Compound & Space group & System & Method & Result \\
\hline
MgHg3Te4 & R3m & - & r2SCAN & lattice constant a 4.640 Å; lattice constant c 45.19 Å; density 6.720 g/cm³; mean distance to the nearest neighbour 2.829 Å \\
cubic GaHfPdRu & F-43m & - & r2SCAN & formation energy -0.66 eV/atom \\
Na5CuAs2 & R-3m & - & MACE-MPA-0 (machine-learned potential) & bulk modulus 30 GPa \\
orthorhombic BaO5Ti2 & Pnma & (100) plane strained biaxially by -0.75% & r2SCAN & hole mass (harmonic mean over directions) 3.440 m_e; energy relative to the unstrained cell 1.063 meV/atom; mean in-plane stress, positive in tension -1.544 GPa \\